crystal; case; functional; remark; result
aqueous cleavage of the Si-C bond of Si(OH)2-CH2 in the ring Si(OH)2CH2(SiH2CH2) (a cluster model of SiC or SiCO) by OH⁻; plus 3 explicit H2O, etchant conc. 1 M, proceeding associatively; DLPNO-CCSD(T)/CBS//B3LYP-D4 plus ωB97M-V/SMD solvation; "this method missed its lab check; the change with temperature is unreliable"; log10 of the Eyring rate per bond in s⁻¹ (80 °C, 1 mol/L of etchant) 4.1
InAlP2 (P-4m2) doped with silicon to 3.4×10²⁰ cm⁻³ (3.12% of the indium sites); ordered alloy, periodically repeated neutral dopants, lattice constants fixed at the undoped r2SCAN values, no SOC; TASK on r²SCAN geometries; the same calculation in HSE06 missed its lab check; "optical effective mass along c (undoped host with as many electrons in rigid bands) 0.390 m_e; optical effective mass perpendicular to c (undoped host with as many electrons in rigid bands) 0.590 m_e"
Ti(CH3)Cl3 adsorbed on Al-terminated Al3Ti(110) precovered with 7.1 CH3 per nm²; 1.4 nm² cell; RPBE//rev-vdW-DF2; "the same calculation in rev-vdW-DF2 missed its lab check on clean surfaces; an adsorbed state may be short-lived; the layer has a lower arrangement that the search missed; the search may have missed a lower arrangement of the layer; the layer is metastable"; adsorption energy (negative if bound) 0.20 eV
amorphous Ga-Zn oxide (Ga:Zn = 1:5); "Zn atom (neighbours O at 1.89 and 1.95 Å; nearest metal Zn at 2.65 Å; 2.07 Å from the defect) with the most spin in its sphere at an O vacancy holding one H (charge 0; as H on metal; the missing O was bonded to 4 Zn; nearest metals Zn at 1.9 Å, Zn at 2.0 Å, Zn at 2.1 Å, Zn at 2.4 Å and Zn at 3.6 Å)"; r²SCAN; "a learned potential made the glass; this form is never the stable one in HSE06"; "net s spin on the atom (in its PAW sphere) 0.095 electrons; net p spin on the atom (in its PAW sphere) 0.065 electrons; net d spin on the atom (in its PAW sphere) 0.008 electrons"